Calculated properties

r2SCAN predicts that Ta4N3 (I4/mmm) (vacancy-ordered rock-salt structure) has a mean Bader charge on tantalum of 1.41 e and a mean Bader charge on nitrogen of -1.89 e. r2SCAN+rVV10 predicts that the antipolar Pbca polymorph of Hf0.5Zr0.5O2 containing 12.5% tantalum in its cation sublattice and 6.25% nitrogen in its anion sublattice (stress-free, one quasi-random Hf14Zr14Ta4O60N4 cell) has a mean net Bader charge of Ta of 2.94 e, a mean net Bader charge of Hf of 2.72 e, a mean net Bader charge of Zr of 2.67 e, a mean net Bader charge of N of -1.63 e and a mean net Bader charge of O of -1.35 e.